Simulation summary

Q: What does r2SCAN give for Y7B [C2/m]?
A: The volumetric mass density is 4.40 g/cm3, the energy above the convex hull of competing phases is 13 meV per atom, the cohesive energy per atom is 4.48 eV atom⁻¹ and the total density of states (TDOS) at E_F is 0.80 per eV per atom.

Experimentally, ZnGa2S4 (defect chalcopyrite (uncertain)) has a density of 3.8 g/cm³.
Task: estimate the r2SCAN result for zinc thiogallate (ZnGa2S4) [Imma].
Answer: volumetric mass density 4.35 g/cm3, energy above the convex hull of competing phases 282 meV per atom and cohesive energy per atom 3.32 eV atom⁻¹

Q: What does r2SCAN+rVV10 give for LaBi2ScO6 [Pc]?
A: The volumetric mass density is 7.83 g/cm3, the energy above the convex hull of competing phases is 75 meV per atom and the cohesive energy per atom is 5.61 eV atom⁻¹.

Task: estimate the r2SCAN result for Ni3AlSn [R-3m].
Answer: volumetric mass density 8.33 g/cm3, energy above the convex hull of competing phases 108 meV per atom, cohesive energy per atom 4.46 eV atom⁻¹ and total density of states (TDOS) at E_F 0.50 per eV per atom

In the lab, Bi2O3 (P21/c) shows a cohesive energy of 1735.6 kJ/mol (298.15 K, enthalpy of atomisation at 298 K). In the lab, Bi2O3 (α (bismite), P21/c) shows a density of 9.371 g/cm³ (X-ray).
Task: estimate the r2SCAN result for bismuth(III) oxide (Bi2O3) [P6_2].
Answer: volumetric mass density 6.97 g/cm3, energy above the convex hull of competing phases 174 meV per atom and cohesive energy per atom 3.73 eV atom⁻¹

Q: What does r2SCAN give for CuInCr4S8 [F-43m]?
A: The volumetric mass density is 4.18 g/cm3, the energy above the convex hull of competing phases is -42 meV per atom and the cohesive energy per atom is 4.11 eV atom⁻¹.

Task: estimate the r2SCAN+rVV10 result for AlNbMoO7 [P21/c] (no spin).
Answer: volumetric mass density 5.06 g/cm3 and cohesive energy per atom 6.29 eV atom⁻¹

Task: estimate the r2SCAN result for ZnGeSiO5 [P2_1].
Answer: volumetric mass density 3.73 g/cm3, energy above the convex hull of competing phases 43 meV per atom and cohesive energy per atom 5.23 eV atom⁻¹

Measurements on TlSbS2 (weissbergite, P-1) find a density of 5.79 g/cm³.
Task: estimate the r2SCAN+rVV10 result for thallium antimony sulfide (TlSbS2) [R-3m].
Answer: volumetric mass density 6.36 g/cm3 and cohesive energy per atom 3.20 eV atom⁻¹

Task: estimate the r2SCAN result for BaNi3Se4 [Cm].
Answer: volumetric mass density 5.22 g/cm3 and cohesive energy per atom 4.05 eV atom⁻¹

Q: What does r2SCAN+U give for Sr3NiO4 [C2/m]?
A: The volumetric mass density is 5.38 g/cm3 and the energy above the convex hull of competing phases is 52 meV per atom.

Task: estimate the r2SCAN result for Ba3BiSnO4 [P4/nmm].
Answer: volumetric mass density 6.50 g/cm3, energy above the convex hull of competing phases 236 meV per atom, cohesive energy per atom 4.61 eV atom⁻¹ and total density of states (TDOS) at E_F 0.31 per eV per atom

Task: estimate the r2SCAN result for Sr2ScRuO6 [P2_1/c].
Answer: volumetric mass density 5.48 g/cm3, energy above the convex hull of competing phases -70 meV per atom and cohesive energy per atom 5.87 eV atom⁻¹

Task: estimate the r2SCAN result for Sc2ZrO5 [P-1].
Answer: volumetric mass density 4.63 g/cm3, energy above the convex hull of competing phases 24 meV per atom and cohesive energy per atom 7.28 eV atom⁻¹

Q: What does r2SCAN+rVV10 give for Bi2PoTe2 [C2/m]?
A: The volumetric mass density is 8.25 g/cm3, the energy above the convex hull of competing phases is -2 meV per atom and the cohesive energy per atom is 2.75 eV atom⁻¹.

Task: estimate the r2SCAN+rVV10 result for PtSnF7 [C2].
Answer: volumetric mass density 6.10 g/cm3 and cohesive energy per atom 3.79 eV atom⁻¹

Task: estimate the r2SCAN result for Fe2MnAl [P4/mmm].
Answer: volumetric mass density 6.37 g/cm3, energy above the convex hull of competing phases 37 meV per atom, cohesive energy per atom 4.19 eV atom⁻¹ and total density of states (TDOS) at E_F 0.59 per eV per atom

Q: What does r2SCAN+U+rVV10 give for Co3O2(TeO3) [P-1]?
A: The volumetric mass density is 6.09 g/cm3 and the energy above the convex hull of competing phases is 61 meV per atom.

Q: What does r2SCAN+rVV10 give for magnesium fluorosulfate (MgS2O6F2) [P-3]?
A: The volumetric mass density is 2.58 g/cm3, the energy above the convex hull of competing phases is -41 meV per atom and the cohesive energy per atom is 4.45 eV atom⁻¹.

Task: estimate the r2SCAN result for CaHg2O3 [C2/m].
Answer: volumetric mass density 7.81 g/cm3, energy above the convex hull of competing phases 33 meV per atom and cohesive energy per atom 3.30 eV atom⁻¹

Q: What does r2SCAN+U give for SrMn(CO3)2 [P2_1/c]?
A: The volumetric mass density is 3.57 g/cm3 and the energy above the convex hull of competing phases is 48 meV per atom.

Q: What does r2SCAN give for Sc2Sn [I4/mmm]?
A: The volumetric mass density is 4.81 g/cm3, the energy above the convex hull of competing phases is 37 meV per atom, the cohesive energy per atom is 4.41 eV atom⁻¹ and the total density of states (TDOS) at E_F is 0.85 per eV per atom.

Task: estimate the r2SCAN+U+rVV10 result for VN2O7 [P2_1/c].
Answer: volumetric mass density 2.41 g/cm3 and energy above the convex hull of competing phases 34 meV per atom

Task: estimate the rev-vdW-DF2 result for tin sesquiselenide (Sn2Se3) [R-3m].
Answer: volumetric mass density 6.04 g/cm3, energy above the convex hull of competing phases 1 meV per atom and total density of states (TDOS) at E_F 0.40 per eV per atom